Relaxed structures from a DFT study of an adlayer of acac on Al/Cu-terminated η2-CuAl(001) (axes b < c < a)

They can include metastable forms and reference structures, such as a clean host or a free molecule. Learned potentials proposed many of the starting structures, and made any amorphous part.

A slab (Al72C15Cu66H21O6), relaxed in rev-vdW-DF2 with the first 96 atoms held:
180
Lattice="12.7364 0 0 -3.9308 11.6078 0 0 0 32.5" pbc="T T F"
Al 2.988 1.012 6
Al 9.356 1.012 6
Cu 0.957 2.48 6.026
Cu 7.325 2.48 6.026
Al 1.677 4.881 6
Al 8.045 4.881 6
Cu -0.354 6.35 6.026
Cu 6.015 6.35 6.026
Al 0.367 8.75 6
Al 6.735 8.75 6
Cu -1.664 10.219 6.026
Cu 4.704 10.219 6.026
Al 0.236 0.08 6.053
Al 6.604 0.08 6.053
Al -1.074 3.949 6.053
Al 5.294 3.949 6.053
Al -2.385 7.819 6.053
Al 3.984 7.819 6.053
Cu 3.058 3.192 7.314
Cu 9.426 3.192 7.314
Cu 1.748 7.061 7.314
Cu 8.116 7.061 7.314
Cu 0.438 10.931 7.314
Cu 6.806 10.931 7.314
Cu 5.284 1.789 7.399
Cu 11.652 1.789 7.399
Cu 3.973 5.659 7.399
Cu 10.341 5.659 7.399
Cu 2.663 9.528 7.399
Cu 9.031 9.528 7.399
Al 0.909 2.464 8.638
Al 7.277 2.464 8.638
Al -0.401 6.334 8.638
Al 5.967 6.334 8.638
Al -1.711 10.203 8.638
Al 4.657 10.203 8.638
Al 3.487 1.181 8.86
Al 9.855 1.181 8.86
Al 2.177 5.05 8.86
Al 8.545 5.05 8.86
Al 0.866 8.919 8.86
Al 7.235 8.919 8.86
Al 4.754 3.767 9.083
Al 11.123 3.767 9.083
Al 3.444 7.636 9.083
Al 9.812 7.636 9.083
Al 2.134 11.505 9.083
Al 8.502 11.505 9.083
Cu 1.69 0.572 10.321
Cu 8.059 0.572 10.321
Cu 0.38 4.442 10.321
Cu 6.748 4.442 10.321
Cu -0.93 8.311 10.321
Cu 5.438 8.311 10.321
Cu 2.605 3.039 10.406
Cu 8.974 3.039 10.406
Cu 1.295 6.908 10.406
Cu 7.663 6.908 10.406
Cu -0.015 10.777 10.406
Cu 6.353 10.777 10.406
Al 3.986 1.35 11.72
Al 10.354 1.35 11.72
Al 0.37 2.282 11.668
Al 6.738 2.282 11.668
Cu 4.707 3.75 11.694
Cu 11.075 3.75 11.694
Al 2.676 5.219 11.72
Al 9.044 5.219 11.72
Al -0.941 6.151 11.668
Al 5.427 6.151 11.668
Cu 3.397 7.62 11.694
Cu 9.765 7.62 11.694
Al 1.366 9.088 11.72
Al 7.734 9.088 11.72
Al -2.251 10.02 11.668
Al 4.117 10.02 11.668
Cu 2.086 11.489 11.694
Cu 8.455 11.489 11.694
Cu 1.75 0.593 12.982
Cu 8.119 0.593 12.982
Cu 0.44 4.462 12.982
Cu 6.808 4.462 12.982
Cu -0.87 8.331 12.982
Cu 5.498 8.331 12.982
Cu 2.666 3.059 13.067
Cu 9.034 3.059 13.067
Cu 1.355 6.928 13.067
Cu 7.723 6.928 13.067
Cu 0.045 10.798 13.067
Cu 6.413 10.798 13.067
Al 4.659 3.734 14.305
Al 11.028 3.734 14.305
Al 3.349 7.604 14.305
Al 9.717 7.604 14.305
Al 2.039 11.473 14.305
Al 8.407 11.473 14.305
Al 7.22 2.446 14.532
Al 5.909 6.315 14.532
Al 4.599 10.184 14.532
Al 0.874 2.448 14.597
Al -0.436 6.318 14.597
Al -1.746 10.187 14.597
Al 3.451 1.164 14.723
Al 9.82 1.167 14.734
Al 2.141 5.033 14.723
Al 8.51 5.037 14.734
Al 0.831 8.902 14.723
Al 7.199 8.906 14.734
Cu 7.588 0.415 16.148
Cu 5.444 1.844 16.056
Cu 11.805 1.845 16.096
Cu 6.278 4.284 16.148
Cu 4.134 5.713 16.056
Cu 10.495 5.715 16.096
Cu 4.967 8.153 16.148
Cu 2.824 9.582 16.056
Cu 9.185 9.584 16.096
Cu 1.232 0.411 16.16
Cu -0.078 4.28 16.16
Cu -1.388 8.149 16.16
Al 3.934 3.486 17.116
Al 2.624 7.356 17.116
Al 1.314 11.225 17.116
Cu 3.317 1.12 17.201
Cu 9.715 1.142 17.212
Al 7.776 2.638 17.248
Cu 2.007 4.989 17.201
Cu 8.404 5.011 17.212
Al 6.465 6.507 17.248
Cu 0.696 8.858 17.201
Cu 7.094 8.88 17.212
Al 5.155 10.377 17.248
Al 10.498 3.554 17.462
Al 9.188 7.423 17.462
Al 7.878 11.292 17.462
Al 1.238 2.567 17.556
Al -0.072 6.436 17.556
Al -1.382 10.306 17.556
O 12.255 0.045 19.172
O 10.945 3.916 19.171
O 9.634 7.784 19.172
O 0.945 2.395 19.307
O -0.365 6.265 19.308
O -1.676 10.133 19.307
C 11.905 0.33 20.379
H 8.569 3.559 20.422
C 10.595 4.199 20.378
H 7.259 7.427 20.424
C 9.285 8.068 20.379
H 5.948 11.296 20.423
C 0.659 2.322 20.556
C -0.651 6.191 20.557
C -1.961 10.06 20.556
H 9.73 2.302 20.861
H 8.42 6.171 20.864
H 7.11 10.04 20.862
H 2.617 0.439 21
C 9.503 3.371 20.984
H 1.307 4.308 21
C 8.193 7.241 20.986
H -0.003 8.178 21.003
C 6.882 11.11 20.985
C -0.233 1.379 21.092
C -1.542 5.248 21.092
C -2.853 9.117 21.092
C 1.373 3.303 21.442
C 0.063 7.172 21.443
C -1.247 11.041 21.441
H 2.445 3.04 21.474
H 1.135 6.909 21.475
H -0.175 10.779 21.472
H 9.338 3.601 22.045
H 8.028 7.472 22.047
H 6.717 11.34 22.046
H -0.483 1.475 22.149
H -1.793 5.344 22.149
H -3.102 9.214 22.149
H 0.976 3.315 22.465
H -0.333 7.183 22.466
H -1.642 11.053 22.464

A slab (Al72C15Cu66H21O6), relaxed in rev-vdW-DF2 with the first 96 atoms held:
180
Lattice="12.7364 0 0 -3.9308 11.6078 0 0 0 32.5" pbc="T T F"
Al 2.988 1.012 6
Al 9.356 1.012 6
Cu 0.957 2.48 6.026
Cu 7.325 2.48 6.026
Al 1.677 4.881 6
Al 8.045 4.881 6
Cu -0.354 6.35 6.026
Cu 6.015 6.35 6.026
Al 0.367 8.75 6
Al 6.735 8.75 6
Cu -1.664 10.219 6.026
Cu 4.704 10.219 6.026
Al 0.236 0.08 6.053
Al 6.604 0.08 6.053
Al -1.074 3.949 6.053
Al 5.294 3.949 6.053
Al -2.385 7.819 6.053
Al 3.984 7.819 6.053
Cu 3.058 3.192 7.314
Cu 9.426 3.192 7.314
Cu 1.748 7.061 7.314
Cu 8.116 7.061 7.314
Cu 0.438 10.931 7.314
Cu 6.806 10.931 7.314
Cu 5.284 1.789 7.399
Cu 11.652 1.789 7.399
Cu 3.973 5.659 7.399
Cu 10.341 5.659 7.399
Cu 2.663 9.528 7.399
Cu 9.031 9.528 7.399
Al 0.909 2.464 8.638
Al 7.277 2.464 8.638
Al -0.401 6.334 8.638
Al 5.967 6.334 8.638
Al -1.711 10.203 8.638
Al 4.657 10.203 8.638
Al 3.487 1.181 8.86
Al 9.855 1.181 8.86
Al 2.177 5.05 8.86
Al 8.545 5.05 8.86
Al 0.866 8.919 8.86
Al 7.235 8.919 8.86
Al 4.754 3.767 9.083
Al 11.123 3.767 9.083
Al 3.444 7.636 9.083
Al 9.812 7.636 9.083
Al 2.134 11.505 9.083
Al 8.502 11.505 9.083
Cu 1.69 0.572 10.321
Cu 8.059 0.572 10.321
Cu 0.38 4.442 10.321
Cu 6.748 4.442 10.321
Cu -0.93 8.311 10.321
Cu 5.438 8.311 10.321
Cu 2.605 3.039 10.406
Cu 8.974 3.039 10.406
Cu 1.295 6.908 10.406
Cu 7.663 6.908 10.406
Cu -0.015 10.777 10.406
Cu 6.353 10.777 10.406
Al 3.986 1.35 11.72
Al 10.354 1.35 11.72
Al 0.37 2.282 11.668
Al 6.738 2.282 11.668
Cu 4.707 3.75 11.694
Cu 11.075 3.75 11.694
Al 2.676 5.219 11.72
Al 9.044 5.219 11.72
Al -0.941 6.151 11.668
Al 5.427 6.151 11.668
Cu 3.397 7.62 11.694
Cu 9.765 7.62 11.694
Al 1.366 9.088 11.72
Al 7.734 9.088 11.72
Al -2.251 10.02 11.668
Al 4.117 10.02 11.668
Cu 2.086 11.489 11.694
Cu 8.455 11.489 11.694
Cu 1.75 0.593 12.982
Cu 8.119 0.593 12.982
Cu 0.44 4.462 12.982
Cu 6.808 4.462 12.982
Cu -0.87 8.331 12.982
Cu 5.498 8.331 12.982
Cu 2.666 3.059 13.067
Cu 9.034 3.059 13.067
Cu 1.355 6.928 13.067
Cu 7.723 6.928 13.067
Cu 0.045 10.798 13.067
Cu 6.413 10.798 13.067
Al 4.659 3.734 14.305
Al 11.028 3.734 14.305
Al 3.349 7.604 14.305
Al 9.717 7.604 14.305
Al 2.039 11.473 14.305
Al 8.407 11.473 14.305
Al 0.853 2.443 14.533
Al -0.457 6.312 14.533
Al -1.768 10.182 14.534
Al 7.236 2.455 14.595
Al 5.926 6.325 14.595
Al 4.616 10.194 14.595
Al 3.451 1.166 14.736
Al 9.818 1.17 14.723
Al 2.141 5.035 14.736
Al 8.508 5.039 14.722
Al 0.83 8.904 14.736
Al 7.198 8.908 14.723
Cu 5.439 1.834 16.098
Cu 11.812 1.845 16.054
Cu 4.129 5.703 16.099
Cu 10.502 5.714 16.054
Cu 2.819 9.572 16.099
Cu 9.192 9.583 16.054
Cu 1.222 0.411 16.151
Cu 7.597 0.418 16.156
Cu -0.089 4.28 16.151
Cu 6.287 4.288 16.156
Cu -1.399 8.149 16.151
Cu 4.976 8.157 16.157
Al 10.31 3.493 17.119
Al 8.999 7.363 17.119
Al 7.689 11.232 17.119
Cu 3.353 1.132 17.213
Cu 9.688 1.129 17.203
Al 1.414 2.631 17.25
Cu 2.043 5.001 17.213
Cu 8.378 4.999 17.203
Al 0.104 6.501 17.25
Cu 0.733 8.87 17.213
Cu 7.067 8.868 17.203
Al -1.207 10.37 17.25
Al 7.617 2.575 17.526
Al 4.139 3.547 17.485
Al 6.307 6.445 17.526
Al 2.829 7.416 17.485
Al 4.996 10.314 17.528
Al 1.518 11.285 17.484
O 7.019 2.58 19.223
O 4.468 3.564 19.244
O 5.705 6.45 19.221
O 3.154 7.435 19.245
O 4.398 10.319 19.224
O 1.847 11.303 19.243
C 7.087 3.071 20.414
C 5.775 6.94 20.413
C 4.465 10.809 20.416
C 4.688 3.734 20.494
H 9.073 3.822 20.471
C 3.375 7.603 20.496
H 7.76 7.693 20.469
C 2.065 11.472 20.493
H 6.451 11.558 20.476
H 4.248 1.047 20.82
H 2.94 4.916 20.823
H 1.628 8.785 20.829
H 8.929 2.134 20.974
C 8.444 3.119 21.049
H 7.618 6.004 20.97
C 7.133 6.989 21.046
H 6.305 9.87 20.979
C 5.954 3.556 21.079
C 4.642 7.424 21.08
C 5.821 10.856 21.053
C 3.331 11.294 21.08
C 4.8 0.237 21.321
C 3.493 4.106 21.323
C 2.181 7.974 21.327
H 2.81 3.24 21.372
H 1.498 7.108 21.374
H 0.186 10.979 21.369
H 8.41 3.444 22.097
H 6.063 3.83 22.129
H 7.099 7.312 22.095
H 4.752 7.697 22.13
H 5.785 11.18 22.101
H 3.438 11.567 22.13
H 5.069 0.538 22.341
H 3.763 4.407 22.343
H 2.452 8.273 22.347

A slab (Al72C20Cu66H28O8), relaxed in rev-vdW-DF2 with the first 96 atoms held:
194
Lattice="12.7364 0 0 -3.9308 11.6078 0 0 0 32.5" pbc="T T F"
Al 2.988 1.012 6
Al 9.356 1.012 6
Cu 0.957 2.48 6.026
Cu 7.325 2.48 6.026
Al 1.677 4.881 6
Al 8.045 4.881 6
Cu -0.354 6.35 6.026
Cu 6.015 6.35 6.026
Al 0.367 8.75 6
Al 6.735 8.75 6
Cu -1.664 10.219 6.026
Cu 4.704 10.219 6.026
Al 0.236 0.08 6.053
Al 6.604 0.08 6.053
Al -1.074 3.949 6.053
Al 5.294 3.949 6.053
Al -2.385 7.819 6.053
Al 3.984 7.819 6.053
Cu 3.058 3.192 7.314
Cu 9.426 3.192 7.314
Cu 1.748 7.061 7.314
Cu 8.116 7.061 7.314
Cu 0.438 10.931 7.314
Cu 6.806 10.931 7.314
Cu 5.284 1.789 7.399
Cu 11.652 1.789 7.399
Cu 3.973 5.659 7.399
Cu 10.341 5.659 7.399
Cu 2.663 9.528 7.399
Cu 9.031 9.528 7.399
Al 0.909 2.464 8.638
Al 7.277 2.464 8.638
Al -0.401 6.334 8.638
Al 5.967 6.334 8.638
Al -1.711 10.203 8.638
Al 4.657 10.203 8.638
Al 3.487 1.181 8.86
Al 9.855 1.181 8.86
Al 2.177 5.05 8.86
Al 8.545 5.05 8.86
Al 0.866 8.919 8.86
Al 7.235 8.919 8.86
Al 4.754 3.767 9.083
Al 11.123 3.767 9.083
Al 3.444 7.636 9.083
Al 9.812 7.636 9.083
Al 2.134 11.505 9.083
Al 8.502 11.505 9.083
Cu 1.69 0.572 10.321
Cu 8.059 0.572 10.321
Cu 0.38 4.442 10.321
Cu 6.748 4.442 10.321
Cu -0.93 8.311 10.321
Cu 5.438 8.311 10.321
Cu 2.605 3.039 10.406
Cu 8.974 3.039 10.406
Cu 1.295 6.908 10.406
Cu 7.663 6.908 10.406
Cu -0.015 10.777 10.406
Cu 6.353 10.777 10.406
Al 3.986 1.35 11.72
Al 10.354 1.35 11.72
Al 0.37 2.282 11.668
Al 6.738 2.282 11.668
Cu 4.707 3.75 11.694
Cu 11.075 3.75 11.694
Al 2.676 5.219 11.72
Al 9.044 5.219 11.72
Al -0.941 6.151 11.668
Al 5.427 6.151 11.668
Cu 3.397 7.62 11.694
Cu 9.765 7.62 11.694
Al 1.366 9.088 11.72
Al 7.734 9.088 11.72
Al -2.251 10.02 11.668
Al 4.117 10.02 11.668
Cu 2.086 11.489 11.694
Cu 8.455 11.489 11.694
Cu 1.75 0.593 12.982
Cu 8.119 0.593 12.982
Cu 0.44 4.462 12.982
Cu 6.808 4.462 12.982
Cu -0.87 8.331 12.982
Cu 5.498 8.331 12.982
Cu 2.666 3.059 13.067
Cu 9.034 3.059 13.067
Cu 1.355 6.928 13.067
Cu 7.723 6.928 13.067
Cu 0.045 10.798 13.067
Cu 6.413 10.798 13.067
Al 4.659 3.734 14.305
Al 11.028 3.734 14.305
Al 3.349 7.604 14.305
Al 9.717 7.604 14.305
Al 2.039 11.473 14.305
Al 8.407 11.473 14.305
Al 0.842 2.431 14.534
Al 5.9 6.3 14.533
Al 7.259 2.451 14.595
Al -0.442 6.337 14.584
Al -1.729 10.187 14.596
Al 4.621 10.2 14.585
Al 3.437 1.19 14.732
Al 9.845 1.169 14.7
Al 2.159 5.015 14.723
Al 8.503 5.065 14.725
Al 0.859 8.915 14.685
Al 7.205 8.879 14.73
Cu 7.603 0.405 16.148
Cu 5.454 1.79 16.053
Cu 11.803 1.888 16.087
Cu -0.07 4.312 16.096
Cu 10.497 5.702 16.076
Cu 4.129 5.752 16.087
Cu -1.391 8.152 16.14
Cu 4.986 8.18 16.118
Cu 9.194 9.543 16.056
Cu 2.821 9.593 16.078
Cu 1.233 0.385 16.168
Cu 6.305 4.259 16.159
Al 4.006 3.495 17.098
Cu 0.713 8.881 17.128
Al 7.695 11.234 17.099
Cu 3.355 1.096 17.212
Cu 9.701 1.147 17.152
Cu 2.036 5.013 17.194
Cu 8.435 4.96 17.2
Al 6.486 6.496 17.234
Cu 7.087 8.869 17.213
Al 1.344 2.618 17.269
Al 0.014 6.5 17.448
Al 2.745 7.435 17.427
Al 7.693 2.584 17.488
Al 10.5 3.554 17.532
Al 9.211 7.405 17.473
Al -1.299 10.312 17.506
Al 4.978 10.327 17.538
Al 1.498 11.258 17.512
O -0.635 5.93 19.03
O 7.029 2.133 19.096
O 3.284 7.772 19.12
O -1.912 10.014 19.188
O 10.933 3.456 19.294
O 9.525 7.557 19.268
O 4.63 10.188 19.307
O 1.855 11.285 19.288
H 0.899 0.792 19.832
H 4.123 5.365 19.882
H 6.392 4.438 20.249
C 3.92 7.462 20.192
C -2.694 10.324 20.164
C 6.621 2.323 20.298
C -0.747 6.036 20.301
C 9.029 8.046 20.354
C 5.678 0.022 20.518
C 11.008 3.756 20.543
H -0.757 8.153 20.461
C 4.935 9.727 20.47
C 1.27 0.136 20.644
H 7.323 6.801 20.551
C 3.788 6.05 20.682
H 0.825 7.417 20.713
H 2.307 0.453 20.833
C 9.213 9.372 20.776
C 6.863 3.677 20.895
H 7.942 3.903 20.886
H 2.727 5.806 20.857
C -0.249 7.298 20.935
C 4.671 8.416 20.897
H 6.533 11.076 20.867
C 5.998 1.296 21.022
C -1.284 4.982 21.06
H 0.255 10.21 21.074
H 9.633 2.234 21.161
C 8.193 7.101 21.163
H 11.333 1.829 21.4
H 8.775 6.187 21.365
H 1.914 9.696 21.402
C 1.232 10.561 21.441
C 5.631 10.698 21.379
H 0.661 0.29 21.544
C 10.601 2.65 21.479
H 4.973 11.565 21.549
H 4.364 5.864 21.598
H 8.68 9.682 21.675
H 6.474 3.767 21.917
H 5.067 8.122 21.869
H -0.407 7.321 22.021
H 5.767 1.49 22.07
H -1.308 5.103 22.142
H 7.844 7.539 22.107
H 5.906 10.255 22.345
H 10.544 2.978 22.525
H 1.139 10.906 22.479

A slab (Al72C20Cu66H28O8), relaxed in rev-vdW-DF2 with the first 96 atoms held:
194
Lattice="12.7364 0 0 -3.9308 11.6078 0 0 0 32.5" pbc="T T F"
Al 2.988 1.012 6
Al 9.356 1.012 6
Cu 0.957 2.48 6.026
Cu 7.325 2.48 6.026
Al 1.677 4.881 6
Al 8.045 4.881 6
Cu -0.354 6.35 6.026
Cu 6.015 6.35 6.026
Al 0.367 8.75 6
Al 6.735 8.75 6
Cu -1.664 10.219 6.026
Cu 4.704 10.219 6.026
Al 0.236 0.08 6.053
Al 6.604 0.08 6.053
Al -1.074 3.949 6.053
Al 5.294 3.949 6.053
Al -2.385 7.819 6.053
Al 3.984 7.819 6.053
Cu 3.058 3.192 7.314
Cu 9.426 3.192 7.314
Cu 1.748 7.061 7.314
Cu 8.116 7.061 7.314
Cu 0.438 10.931 7.314
Cu 6.806 10.931 7.314
Cu 5.284 1.789 7.399
Cu 11.652 1.789 7.399
Cu 3.973 5.659 7.399
Cu 10.341 5.659 7.399
Cu 2.663 9.528 7.399
Cu 9.031 9.528 7.399
Al 0.909 2.464 8.638
Al 7.277 2.464 8.638
Al -0.401 6.334 8.638
Al 5.967 6.334 8.638
Al -1.711 10.203 8.638
Al 4.657 10.203 8.638
Al 3.487 1.181 8.86
Al 9.855 1.181 8.86
Al 2.177 5.05 8.86
Al 8.545 5.05 8.86
Al 0.866 8.919 8.86
Al 7.235 8.919 8.86
Al 4.754 3.767 9.083
Al 11.123 3.767 9.083
Al 3.444 7.636 9.083
Al 9.812 7.636 9.083
Al 2.134 11.505 9.083
Al 8.502 11.505 9.083
Cu 1.69 0.572 10.321
Cu 8.059 0.572 10.321
Cu 0.38 4.442 10.321
Cu 6.748 4.442 10.321
Cu -0.93 8.311 10.321
Cu 5.438 8.311 10.321
Cu 2.605 3.039 10.406
Cu 8.974 3.039 10.406
Cu 1.295 6.908 10.406
Cu 7.663 6.908 10.406
Cu -0.015 10.777 10.406
Cu 6.353 10.777 10.406
Al 3.986 1.35 11.72
Al 10.354 1.35 11.72
Al 0.37 2.282 11.668
Al 6.738 2.282 11.668
Cu 4.707 3.75 11.694
Cu 11.075 3.75 11.694
Al 2.676 5.219 11.72
Al 9.044 5.219 11.72
Al -0.941 6.151 11.668
Al 5.427 6.151 11.668
Cu 3.397 7.62 11.694
Cu 9.765 7.62 11.694
Al 1.366 9.088 11.72
Al 7.734 9.088 11.72
Al -2.251 10.02 11.668
Al 4.117 10.02 11.668
Cu 2.086 11.489 11.694
Cu 8.455 11.489 11.694
Cu 1.75 0.593 12.982
Cu 8.119 0.593 12.982
Cu 0.44 4.462 12.982
Cu 6.808 4.462 12.982
Cu -0.87 8.331 12.982
Cu 5.498 8.331 12.982
Cu 2.666 3.059 13.067
Cu 9.034 3.059 13.067
Cu 1.355 6.928 13.067
Cu 7.723 6.928 13.067
Cu 0.045 10.798 13.067
Cu 6.413 10.798 13.067
Al 4.659 3.734 14.305
Al 11.028 3.734 14.305
Al 3.349 7.604 14.305
Al 9.717 7.604 14.305
Al 2.039 11.473 14.305
Al 8.407 11.473 14.305
Al 0.841 2.431 14.539
Al 5.897 6.298 14.531
Al 7.275 2.461 14.61
Al -0.441 6.335 14.583
Al -1.731 10.191 14.597
Al 4.622 10.201 14.585
Al 3.437 1.19 14.724
Al 9.839 1.167 14.71
Al 2.159 5.015 14.722
Al 8.505 5.067 14.72
Al 0.855 8.912 14.689
Al 7.205 8.877 14.73
Cu 5.448 1.806 16.041
Cu 7.599 0.419 16.144
Cu 11.79 1.891 16.088
Cu -0.072 4.315 16.098
Cu 10.499 5.704 16.075
Cu 4.127 5.752 16.086
Cu -1.386 8.155 16.135
Cu 4.985 8.179 16.119
Cu 9.191 9.548 16.058
Cu 2.826 9.584 16.07
Cu 1.217 0.386 16.174
Cu 6.304 4.254 16.168
Al 4.009 3.501 17.107
Cu 0.718 8.875 17.14
Al 7.672 11.243 17.096
Cu 3.331 1.11 17.194
Cu 9.667 1.178 17.174
Cu 8.435 4.948 17.186
Cu 2.033 5.015 17.195
Al 6.491 6.495 17.228
Cu 7.085 8.872 17.213
Al 1.332 2.623 17.276
Al 2.751 7.432 17.436
Al 1.456 11.247 17.406
Al 10.498 3.56 17.53
Al 0.009 6.501 17.457
Al 9.21 7.402 17.463
Al -1.301 10.311 17.504
Al 4.975 10.336 17.532
Al 7.62 2.569 17.591
O 5.972 0.135 19.042
O -0.63 5.958 19.05
O 3.301 7.74 19.138
O 9.554 7.576 19.245
O -1.885 10.028 19.195
O 7.108 2.625 19.324
O 10.965 3.471 19.281
O 4.612 10.171 19.303
H 4.385 5.345 19.812
H 1.001 0.795 19.921
C 4.017 7.414 20.156
C -2.642 10.312 20.199
C 5.984 0.072 20.319
C -0.71 6.027 20.326
C 9.077 8.034 20.352
C 5.017 9.685 20.429
C 11.089 3.726 20.534
H 7.421 6.717 20.529
H -0.681 8.146 20.517
H 2.043 9.563 20.534
C 6.917 2.372 20.571
C 3.959 5.985 20.608
C 1.349 0.11 20.717
H 2.911 5.663 20.723
H 0.454 10.32 20.669
H 6.65 11.012 20.728
H 0.882 7.368 20.782
C 4.795 8.363 20.839
C 9.274 9.348 20.804
H 2.392 0.397 20.924
C -0.199 7.273 20.984
C 1.515 10.434 20.953
C 6.443 1.157 21.087
H 9.806 2.124 21.147
C -1.212 4.947 21.072
C 8.265 7.064 21.153
H 11.531 1.794 21.318
H 8.206 3.932 21.279
H 6.487 4.327 21.304
C 5.783 10.637 21.298
C 10.764 2.575 21.448
H 8.883 6.179 21.373
C 7.211 3.519 21.5
H 4.505 5.818 21.545
H 5.147 11.508 21.524
H 0.739 0.252 21.619
H 8.762 9.637 21.722
H 5.259 8.049 21.774
H 1.606 10.44 22.047
H -0.371 7.282 22.068
H 7.884 7.493 22.089
H 6.372 1.071 22.171
H -1.198 5.037 22.158
H 6.123 10.178 22.236
H 10.729 2.868 22.505
H 7.15 3.233 22.558

A slab (Al72C20Cu66H28O8), relaxed in rev-vdW-DF2 with the first 96 atoms held:
194
Lattice="12.7364 0 0 -3.9308 11.6078 0 0 0 32.5" pbc="T T F"
Al 2.988 1.012 6
Al 9.356 1.012 6
Cu 0.957 2.48 6.026
Cu 7.325 2.48 6.026
Al 1.677 4.881 6
Al 8.045 4.881 6
Cu -0.354 6.35 6.026
Cu 6.015 6.35 6.026
Al 0.367 8.75 6
Al 6.735 8.75 6
Cu -1.664 10.219 6.026
Cu 4.704 10.219 6.026
Al 0.236 0.08 6.053
Al 6.604 0.08 6.053
Al -1.074 3.949 6.053
Al 5.294 3.949 6.053
Al -2.385 7.819 6.053
Al 3.984 7.819 6.053
Cu 3.058 3.192 7.314
Cu 9.426 3.192 7.314
Cu 1.748 7.061 7.314
Cu 8.116 7.061 7.314
Cu 0.438 10.931 7.314
Cu 6.806 10.931 7.314
Cu 5.284 1.789 7.399
Cu 11.652 1.789 7.399
Cu 3.973 5.659 7.399
Cu 10.341 5.659 7.399
Cu 2.663 9.528 7.399
Cu 9.031 9.528 7.399
Al 0.909 2.464 8.638
Al 7.277 2.464 8.638
Al -0.401 6.334 8.638
Al 5.967 6.334 8.638
Al -1.711 10.203 8.638
Al 4.657 10.203 8.638
Al 3.487 1.181 8.86
Al 9.855 1.181 8.86
Al 2.177 5.05 8.86
Al 8.545 5.05 8.86
Al 0.866 8.919 8.86
Al 7.235 8.919 8.86
Al 4.754 3.767 9.083
Al 11.123 3.767 9.083
Al 3.444 7.636 9.083
Al 9.812 7.636 9.083
Al 2.134 11.505 9.083
Al 8.502 11.505 9.083
Cu 1.69 0.572 10.321
Cu 8.059 0.572 10.321
Cu 0.38 4.442 10.321
Cu 6.748 4.442 10.321
Cu -0.93 8.311 10.321
Cu 5.438 8.311 10.321
Cu 2.605 3.039 10.406
Cu 8.974 3.039 10.406
Cu 1.295 6.908 10.406
Cu 7.663 6.908 10.406
Cu -0.015 10.777 10.406
Cu 6.353 10.777 10.406
Al 3.986 1.35 11.72
Al 10.354 1.35 11.72
Al 0.37 2.282 11.668
Al 6.738 2.282 11.668
Cu 4.707 3.75 11.694
Cu 11.075 3.75 11.694
Al 2.676 5.219 11.72
Al 9.044 5.219 11.72
Al -0.941 6.151 11.668
Al 5.427 6.151 11.668
Cu 3.397 7.62 11.694
Cu 9.765 7.62 11.694
Al 1.366 9.088 11.72
Al 7.734 9.088 11.72
Al -2.251 10.02 11.668
Al 4.117 10.02 11.668
Cu 2.086 11.489 11.694
Cu 8.455 11.489 11.694
Cu 1.75 0.593 12.982
Cu 8.119 0.593 12.982
Cu 0.44 4.462 12.982
Cu 6.808 4.462 12.982
Cu -0.87 8.331 12.982
Cu 5.498 8.331 12.982
Cu 2.666 3.059 13.067
Cu 9.034 3.059 13.067
Cu 1.355 6.928 13.067
Cu 7.723 6.928 13.067
Cu 0.045 10.798 13.067
Cu 6.413 10.798 13.067
Al 4.659 3.734 14.305
Al 11.028 3.734 14.305
Al 3.349 7.604 14.305
Al 9.717 7.604 14.305
Al 2.039 11.473 14.305
Al 8.407 11.473 14.305
Al 5.897 6.313 14.535
Al 0.88 2.446 14.588
Al 7.258 2.476 14.592
Al -0.437 6.324 14.607
Al -1.733 10.188 14.623
Al 4.649 10.185 14.597
Al 3.453 1.16 14.702
Al 9.864 1.181 14.655
Al 2.137 5.034 14.723
Al 8.5 5.061 14.73
Al 0.828 8.902 14.707
Al 7.206 8.88 14.736
Cu 5.444 1.803 16.035
Cu 4.128 5.716 16.05
Cu 2.795 9.614 16.041
Cu 7.619 0.426 16.061
Cu 11.833 1.851 16.076
Cu 10.485 5.711 16.095
Cu 9.171 9.59 16.104
Cu 1.223 0.393 16.169
Cu 6.262 4.235 16.202
Cu -0.086 4.286 16.158
Cu -1.408 8.147 16.172
Cu 4.922 8.19 16.211
Al 3.887 3.458 17.028
Al 2.566 7.357 17.043
Cu 9.736 1.152 17.079
Cu 3.323 1.07 17.167
Cu 1.987 4.996 17.202
Cu 8.383 4.952 17.199
Al 6.454 6.508 17.235
Cu 0.663 8.897 17.175
Cu 7.038 8.93 17.207
Al 1.404 11.256 17.346
Al 10.456 3.525 17.436
Al 9.138 7.407 17.415
Al 7.698 2.53 17.498
Al 1.24 2.552 17.548
Al 5.032 10.424 17.509
Al 7.832 11.301 17.477
Al -0.105 6.434 17.604
Al -1.384 10.299 17.638
O 11.017 3.963 19.109
O 9.655 7.847 19.094
O 12.297 0.141 19.153
O 7.17 1.955 19.162
O 4.265 10.628 19.169
O 1.064 2.468 19.325
O -0.308 6.389 19.395
O -1.588 10.23 19.436
C 6.114 1.315 19.569
H 4.933 3.108 19.631
H 3.226 8.335 19.624
C 3.033 10.472 19.562
C 2.051 11.504 19.604
H 1.102 11.173 20.035
H 1.618 8.936 20.146
H 4.059 1.644 20.197
C 5.03 2.156 20.179
C 2.695 9.139 20.159
C 10.626 4.188 20.316
H 7.218 7.459 20.279
C 9.255 8.069 20.299
C 11.966 0.402 20.371
H 8.587 3.576 20.391
H 6 11.381 20.514
H 9.734 2.265 20.637
C 0.717 2.403 20.562
C -0.679 6.221 20.618
H 8.356 6.154 20.637
C -2.002 10.064 20.648
C 8.145 7.217 20.834
H 7.176 10.102 20.813
C 9.545 3.321 20.88
H 1.332 4.403 20.993
C 6.969 11.167 21
C -0.178 1.459 21.082
C -1.563 5.234 21.072
C -2.92 9.094 21.074
H 5.322 2.411 21.217
H 3.053 9.119 21.207
H 2.46 0.424 21.306
H -0.213 8.202 21.277
C 1.381 3.409 21.462
H 2.45 3.155 21.565
H 1.03 6.99 21.643
C -0.058 7.165 21.609
C -1.392 10.995 21.663
H -0.319 10.766 21.78
H 7.973 7.376 21.906
H 9.435 3.447 21.966
H -0.439 1.556 22.137
H 10.888 5.284 22.124
H 9.508 9.146 22.119
H 6.878 11.348 22.079
H 0.927 3.443 22.461
H -0.472 7.042 22.618
H -1.874 10.913 22.645
